Simulation summary

DD-PBE0 gives N_O in amorphous In-Ga-Zn-O (In:Ga:Zn = 1:1:4) (mean over sites) (remark: a learned potential made the glass; not checked against measurements, and a related check on crystals missed; a single hole may be bound too weakly) a U_eff of 0.23 eV.

PBEsol predicts that NbC (Fm-3m) (in tension along [111], other stresses relaxed) (remark: the same calculation in r2SCAN missed its lab check; in r2SCAN an instability sets in before the peak) has an ideal tensile strength σ_ideal at the first Cauchy stress maximum of 78.6 GPa.